{"formula": "palladium indium sulfide (Pd₃In₂S₂)", "sg": "R3̄m, No. 166", "xc": "DFT-LDA", "electronic DOS in a window of about ±0.4 eV centered on the Fermi energy [states/eV per atom]": 0.446}
{"formula": "ZnAgAu₂Sc₂Mg₂", "sg": "P4̄m2, No. 115", "case": "neutral missing Au atom (site 2 of 2), 32 atoms per supercell", "xc": "r2SCAN+SOC", "electronic DOS in a window of about ±0.4 eV centered on the Fermi energy [states/eV per atom]": 0.521}
{"formula": "Pd-Cu-Sn compound PdCuSn₄", "sg": "Fmmm, No. 69", "case": "neutral missing Sn atom, 24 atoms per supercell", "xc": "r2SCAN+D3(BJ)-ATM", "electronic DOS in a window of about ±0.4 eV centered on the Fermi energy [states/eV per atom]": 0.401}
{"formula": "Zr-Au-Sn compound Zr₆AuSn", "sg": "Pm3̄, No. 200", "case": "Ga dopant on a Sn site, 1 in every 4 substituted", "xc": "GGA-PBEsol", "electronic DOS in a window of about ±0.4 eV centered on the Fermi energy [states/eV per atom]": 0.830}